With vdW-DF2, we obtain for the neutral palladium vacancy in a sheet of PdS₂ (S-rich case, periodic cell with 24 atoms) (remark: doubtful: it includes the strain energy of another functional's geometry) a formation energy of 1.29 eV.
With GGA-PBE, we obtain for MnFeO₂ in I4₁/amd a volume of 10.5 Å³/atom.
With PBE+D3(BJ), we obtain for orthorhombic WTe₂ a density of states within about 0.4 eV of the Fermi level of 0.290 states/eV per atom.
Calculations on the (001) surface of TiGeSi in P2/c (12.1 Å film) with GGA-PBE yield a mean distance to the nearest neighbour of 2.552 Å, a distance between the film's outermost nuclei of 11.35 Å and a shortest distance between two atoms of 2.472 Å.
Calculations on an isolated sheet of ordered InSe₀.₅S₀.₅ in R3m (N = 2 layers) with TPSS yield a computed band gap of 1.34 eV.
With r2SCAN+D4, we obtain for silicon replacing antimony in In₃AsSb₂ in Cm ((001)-oriented, in-plane biaxial strain of +2.25%, 1 of 10 sites doped) a computed gap between filled and empty levels of 0.000 eV.
With r²SCAN, we obtain for the Ni₃In₂Bi₂(001) surface in C2/m (10.2 Å thick) a surface energy of 0.77 J/m2.
With GGA-PBE, we obtain for lead replacing aluminum in fluorite-type PtAl₂ (sublattice concentration 1/16) a lattice constant a of 6.002 Å, a mean distance from the doped site to its 4 nearest neighbours of 2.715 Å and a change in volume per atom of 2.905 %.